First-principles data

Formula; Method; Remark; Adsorption energy referenced to the isolated gas-phase atom (negative if bound) [eV]
a single W adatom on monolayer MoSe2; HSE06+D3(BJ)//r2SCAN+rVV10; "the same calculation in r2SCAN+rVV10 missed its lab check on metal adatoms; the adatom is metastable, as it's lower once it enters or rearranges the surface"; -1.773